First-principles data

formula  theory  log10 of the direct electron Auger coefficient Cn [cm⁶/s]  log10 of the direct hole Auger coefficient Cp [cm⁶/s]  height of the lowest X or L valley [eV]
−1.2%-strained In₄As₃Sb  VASP (HSE06, coarse mesh)  -25.54  -25.87  0.926
−1.5%-strained InSb  VASP (HSE06, coarse mesh)  -26.29  -26.08  0.627